NiMn₄C₂As (P6̄m2) by r2SCAN → computed VBM–CBM gap 0.00 eV
B2 FeRh, constrained to the RhGa lattice by rSCAN → computed VBM–CBM gap 0.00 eV
gamma-TeO2 (P212121), +4.5% shear strain between [010] and [100] by HSE06 → computed VBM–CBM gap 4.17 eV [expt.: unstrained TeO2 (amorphous): optical gap 3.79 eV (bulk glass)]
TaLiO₃ (Cmmm) by HSE06 → mass per unit volume 6.123 g/cm^3, average nearest-neighbor distance ⟨d_NN⟩ 1.962 Å, a-axis length 5.641 Å, cell length b 11.59 Å, c 3.912 Å, average Li-site bond length (12 nearest neighbors) 2.781 Å [expt.: TaLiO3 (R3c): density 7.454 g/cm³]
Zr2CuAsP (P3m1), at 2.5 GPa by PBEsol → N(E) within ~0.2 eV of E_F 0.516 states/eV per atom
NaClF (I4/mmm) by PBEsol+D3(BJ) → computed VBM–CBM gap 1.84 eV
GaScY₆N₈ (P2/m), +3% (001) biaxial strain, out-of-plane dimension fixed by PBEsol → strain energy 29.97 meV atom⁻¹, average of the two in-plane principal stresses (tension taken as positive) 11.43 GPa
ZnSc₂CSn (P4/mmm) by PBEsol → N(E) within ~0.2 eV of E_F 0.204 states/eV per atom, isotropic shear modulus μ (Hill approximation) 75.78 GPa, modulus of elasticity (Hill average) 184.4 GPa, c11 220.6 GPa, c12 34.50 GPa, c13 69.22 GPa
CTe2 (Cmce), at 2 GPa by r²SCAN+rVV10 → mass per unit volume 5.255 g/cm^3, average nearest-neighbor distance ⟨d_NN⟩ 1.913 Å, minimum nearest-neighbour distance for Te 1.913 Å
Ag₂Cs₄AsSb (Amm2) by r2SCAN → computed minimum direct energy gap 1.345 eV
ZnPt₃Sc₄ (P4/mmm), (001) in-plane biaxial strain of +1.6% by PET-OMat-S (machine-learned potential) → strain energy 5.010 meV atom⁻¹, average of the two in-plane principal stresses (tension taken as positive) 2.812 GPa
Pb₂GeMgTe₄ (Cmmm), external pressure of 2 GPa by MACE-MPA-0 (machine-learned potential) → average volume per atom 30.3 Å3/atom
Sc2GeO4 (Fd-3m) by PET-OMat-S (machine-learned potential) → average volume per atom 13.5 Å3/atom
C₁₀H₈BI₂N₂ (P1̄) by BEEF-vdW → E_f -0.12 eV atom⁻¹
AlMgB₄ (P6/mmm) by HSE12 → computed VBM–CBM gap 0.00 eV [expt.: AlMgB4 (phase not stated): band gap 0 eV (a metal, no gap)]
Al₃Tl₂In₂Sb₇ (R3m) by r2SCAN → E_f -0.13 eV atom⁻¹